Simulation summary

dicobalt hexacarbonyl tert-butylacetylene adsorbed on β-Si3N4(0001) with 6.0 F and 6.0 NH per nm², coverage 0.67 per nm², intact by HSE06-D3//r2SCAN+rVV10 (remark: not checked against measurements) -> adsorption energy (negative if bound) -0.91 eV
SiHN(C(CH3)(NCH3))(CH3)* → Me-amd* + SiH* on the Si-terminated NiSi2(111) surface, Me-amd: N,N'-dimethylacetamidinate by RPBE//rev-vdW-DF2 (remark: the barrier may be too low, as DFT didn't follow the whole path) -> forward barrier E_a,fwd, referenced to the adsorbed reactant 0.54 eV